Computed values

GGA-PBEsol run on NdRhIn2 in Cmcm, (130) surface finished: surface energy = 1.1 J/m²
derived from the RPA on the volume (on r2SCAN's orbitals) run on Li2MgGeO4 in Pmn21 finished: density by the RPA = 3.386 g/cm³
r2SCAN+rVV10 run on YV6Sn6 in P6/mmm, (10-10) surface finished: surface energy = 1.8 J/m²
r2SCAN, of the electrons alone, at long wavelengths run on AlNb3O9 in C2/c finished: refractive index = 1.869, birefringence = 0.084
r²SCAN run on α′-FeCo finished: largest atomic moment = 3.09 μB, magnetisation = 2.46 T, size of the spin polarisation at Fermi level = 18 %, lead of parallel spins over the best other order = 338.8 meV per magnetic atom; vs measured: ordered moment = 2.9 μB (for Fe), saturation magnetisation = 2.433 T (wairauite)
HSE run on NiGeO2 in Pnma finished: largest atomic moment = 1.69 μB, magnetisation = 0.00 T, lead of parallel spins over the best other order = -27 meV per magnetic atom
r2SCAN+rVV10 run on RaMg2Sb2 in P-3m1 finished: magnetic moment = 0.0 μB per atom
a study of an altermagnet's splitting in HSE06 (with r2SCAN+U's k-mesh correction) run on LaMoO3 in Pnma (remark: from a coarse k-mesh) finished: mean altermagnetic splitting in HSE06 = 0.011 eV
r2SCAN+rVV10 run on Zn3Te2Se in Cc finished: theoretical least direct gap = 1.72 eV
r²SCAN run on BaAg2In5 in Immm, (121) surface finished: work function = 3.8 eV
r2SCANh run on ZnSnO2 in C2/m finished: magnetic moment = 0.0 μB per atom
r²SCAN run on SrMnN2 in P21/c finished: shear modulus = 28 GPa, Young's modulus = 75 GPa
HSE run on LaCrTeO6 in P-31c finished: theoretical band gap = 4.6 eV
r²SCAN run on Hf3CuGa3 in C2/m finished: volume = 17 Å³ per atom
r2SCAN+U+rVV10 run on O1-NiO2 in P-3m1 finished: formation energy = -0.7 eV per atom
r2SCAN+rVV10 run on Cs2Bi2O5 in P1 finished: theoretical band gap = 2.3 eV
r2SCAN+rVV10 run on BaP3 in C2/m finished: bulk modulus = 48 GPa
GGA-PBEsol run on chalcopyrite TlCuSe2 finished: shear modulus = 19 GPa, Young's modulus = 52 GPa
r²SCAN run on MnTl3 in P42/mnm, (310) surface finished: surface energy = 0.5 J/m²
r²SCAN run on NiRhAs in P4/nmm finished: relative energy of the half-Heusler form = 86 meV per atom
r2SCAN+rVV10 run on Cd4TeSeS2 in I-42m (remark: the crystal is unstable) finished: energy given off on taking up O2 = 4.02 eV per molecule
DD-r2SCANH with spin-orbit coupling run on Cs2SnO2 in P-1 finished: theoretical band gap = 3.3 eV
r²SCAN run on L12 TiCo3, (221) surface finished: work function = 4.5 eV
r²SCAN run on Ni7Ge4 in Imm2, (101) surface, NM calculation finished: surface energy = 1.6 J/m²